Simulation summary

Compound, Symmetry, System, Method, Remark, Result
zinc aluminate spinel, -, -, DFT-PBE, -, theoretical bandgap 3.8 eV
rhombohedral antimony triiodide, -, "freestanding sheet, 1 layer", DFT (LDA), -, ionization potential (IP) 6.1 eV
AgCoO2, R-3m, "(11-20) surface, 4.3 Å film", DFT-PBEsol, -, specific surface energy 1.6 J m⁻²
FeCoNi2, No. 8, -, LAK, -, density of electronic states g(E) within roughly 0.4 eV on either side of the Fermi level 0.834 states/eV per atom; spin polarization near EF -69.49 %; maximum site-projected spin moment 2.992 μ_B
PbSnO2Cl2, Pc, -, optB88-vdW, -, mh* (harmonic average over directions) 1.842 mₑ
Ti2Sn2S4Te3Se, -, sheet, r2SCAN+D3(BJ)-ATM, -, density of electronic states g(E) within roughly 0.4 eV on either side of the Fermi level 0.332 states/eV per atom; alloy formation energy referenced to the corresponding TiSnS2Se2 and TiSnS2Te2 sheets 2.497 meV per atom
GeSe2, I-42d, "(110) surface, 10.7 Å film", DFT-PBEsol, -, ionization potential (IP) 6.1 eV
SnGeSTe, No. 160, -, revTPSS, doubtful: it includes the strain energy of another functional's geometry, formation energy -0.3 eV atom⁻¹
TaP, I41md, "(110) surface, 3.5 Å film", DFT-PBEsol, -, electron work function 4.3 eV
(001) Ni2GeSi surface, No. 11, 5.7 Å film, DFT-r2SCAN, -, mean nearest-neighbor separation 2.281 Å; slab thickness d between the centres of the outermost atoms 4.541 Å; smallest interatomic separation 2.249 Å
chalcopyrite ZnGeP2, I-42d, "neutral Zn vacancy, 32-atom cell, from the pure elements", PET-OMat-S (machine-learned potential), -, formation energy 2.8 eV
Sc2In3AlN6, -, "slab model of the (010) surface, about 10 Å thick (on the ordered crystal's own axes)", DFT-PBEsol, -, ionization potential (IP) 4.0 eV
MgCd2HgTe4, Cm, -, RPBE, doubtful, "relative permittivity εr (electronic contribution, averaged over directions) 8.395; n_avg (long-wavelength limit, mean over directions) 2.897"
(11-20) K2Sn2AsSb surface, No. 156, 8.7 Å film, DFT-PBE, -, CBM depth below vacuum 1.9 eV
ZrTiSeS5, No. 6, "freestanding sheet, 2 layers", PBE+D3(BJ), doubtful, ionization potential (IP) 5.7 eV
Sn2Ge2SSe3, No. 6, "freestanding sheet, 2 layers", DFT (LDA), doubtful, CBM depth below vacuum 4.4 eV